DFT results

hexagonal TaN [P-62m], interstitial Mn (Mn_i) diffusion
functional: r2SCAN
remark: not checked against measurements; may not be converged with the cell's size; a lower path may be missing
solution energy at the highest saddle point, relative to bulk Mn: 8.71 eV

hexagonal HfB2 [P6/mmm], interstitial Al (Al_i) diffusion
functional: RPBE on r²SCAN geometries
remark: not checked against measurements; may not be converged with the cell's size
solution energy at the highest saddle point, relative to bulk Al: 13.16 eV